Computed values

Q: What does r²SCAN-D4//ωB97X-D3(BJ) give for gaseous AlMe(OH2) (name: aqua(methyl)aluminium) (remark: not checked against measurements; more diffuse functions might bind the anion more; the ion is at best metastable)?
A: The anion vertical detachment energy (the anion is in loosely held pieces) is 0.53 eV.

Q: What does PBE0-D3(BJ)//ωB97X-D3(BJ) give for gaseous c-C4F8 (name: octafluorocyclobutane) (remark: not checked against measurements)?
A: The anion vertical detachment energy is 2.01 eV.

Task: estimate the PBE0-D3(BJ)//ωB97X-D3(BJ) result for gaseous HfBr(NMe2) (name: bromo(dimethylamido)hafnium) (remark: not checked against measurements).
Answer: anion vertical detachment energy 0.88 eV

Task: estimate the B2GP-PLYP-D3(BJ)//ωB97X-D3(BJ) result for gaseous Ni(O)H (name: hydridooxonickel) (remark: not checked against measurements).
Answer: anion vertical detachment energy 2.99 eV

Q: What does B2GP-PLYP-D3(BJ)//ωB97X-D3(BJ) give for gaseous PtOCl2 (name: dichlorooxoplatinum) (remark: not checked against measurements)?
A: The anion vertical detachment energy is 3.90 eV.

Q: What does ωB97M-V//ωB97X-D3(BJ) give for gaseous CH2I2 (name: diiodomethane) (remark: not checked against measurements; spin-contaminated; not a one-electron transition, so may not be a spectrum's first strong band)?
A: The anion vertical detachment energy (the anion is in loosely held pieces) is 3.22 eV.

Q: What does ωB97M-V//ωB97X-D3(BJ) give for gaseous ReO2(OH) (name: hydroxodioxorhenium) (remark: not checked against measurements; spin-contaminated)?
A: The anion vertical detachment energy is 2.46 eV.

Task: estimate the B2GP-PLYP-D3(BJ)//ωB97X-D3(BJ) result for gaseous OsBr4 (name: osmium tetrabromide) (remark: not checked against measurements).
Answer: anion vertical detachment energy 4.16 eV

Task: estimate the r²SCAN-D4//ωB97X-D3(BJ) result for gaseous HfEtCl (name: chloro(ethyl)hafnium) (remark: not checked against measurements).
Answer: anion vertical detachment energy 0.92 eV

Q: What does CCSD(T)//ωB97X-D3(BJ) give for gaseous BMe3(OH2) (name: aquatrimethylboron) (remark: not checked against measurements; the ion is at best metastable)?
A: The anion vertical detachment energy (the anion is in loosely held pieces) is 3.50 eV.

Q: What does PBE0-D3(BJ)//ωB97X-D3(BJ) give for gaseous RuOCl (name: chlorooxoruthenium) (remark: not checked against measurements)?
A: The anion vertical detachment energy is 2.99 eV.

Q: What does PBE0-D3(BJ)//ωB97X-D3(BJ) give for gaseous ZrEt (name: ethylzirconium) (remark: not checked against measurements)?
A: The anion vertical detachment energy is 0.73 eV.

Task: estimate the r²SCAN-D4//ωB97X-D3(BJ) result for gaseous Si(nPr)F3 (name: trifluoro(propyl)silane) (remark: not checked against measurements; the ion is at best metastable).
Answer: anion vertical detachment energy 1.67 eV

Task: estimate the CCSD(T)//ωB97X-D3(BJ) result for gaseous CrOCl (name: chlorooxochromium) (remark: not checked against measurements; spin-contaminated).
Answer: anion vertical detachment energy 2.13 eV

Q: What does PBE0-D3(BJ)//ωB97X-D3(BJ) give for gaseous CHI (name: iodomethylene) (remark: not checked against measurements)?
A: The anion vertical detachment energy is 2.00 eV.

Q: What does PBE0-D3(BJ)//ωB97X-D3(BJ) give for gaseous CF2 (name: difluorocarbene) (remark: not checked against measurements)?
A: The anion vertical detachment energy is 0.96 eV.

Q: What does CCSD(T)//ωB97X-D3(BJ) give for gaseous GeH2(PMe3) (name: dihydrido(trimethylphosphine)germanium) (remark: not checked against measurements; the ion is at best metastable)?
A: The anion vertical detachment energy (the anion is in loosely held pieces) is 1.29 eV.

Q: What does ωB97M-V//ωB97X-D3(BJ) give for gaseous ZrF4(NMe3) (name: tetrafluoro(trimethylamine)zirconium) (remark: not checked against measurements; the ion is at best metastable)?
A: The anion vertical detachment energy is 0.83 eV.

Q: What does r²SCAN-D4//ωB97X-D3(BJ) give for gaseous S2F2 (name: disulfur difluoride) (remark: not checked against measurements)?
A: The anion vertical detachment energy is 3.05 eV.

Q: What does ωB97M-V//ωB97X-D3(BJ) give for gaseous HfCl(OMe) (name: chloro(methoxo)hafnium) (remark: not checked against measurements)?
A: The anion vertical detachment energy is 0.80 eV.

Q: What does ωB97M-V//ωB97X-D3(BJ) give for gaseous BCl2(NEt2) (name: dichloro(diethylamino)borane) (remark: not checked against measurements; the ion is at best metastable)?
A: The anion vertical detachment energy is 0.54 eV.

Q: What does r²SCAN-D4//ωB97X-D3(BJ) give for gaseous Hf(OMe)3(SMe) (name: (methanethiolato)trimethoxohafnium) (remark: not checked against measurements; the ion is at best metastable)?
A: The anion vertical detachment energy is 1.21 eV.

Q: What does r²SCAN-D4//ωB97X-D3(BJ) give for gaseous Mo(CNMe) (name: (methyl isocyanide)molybdenum) (remark: not checked against measurements)?
A: The anion vertical detachment energy is 0.65 eV.

Task: estimate the B2GP-PLYP-D3(BJ)//ωB97X-D3(BJ) result for gaseous Zr(NMe2) (name: (dimethylamido)zirconium) (remark: not checked against measurements; spin-contaminated; not a one-electron transition, so may not be a spectrum's first strong band).
Answer: anion vertical detachment energy 0.43 eV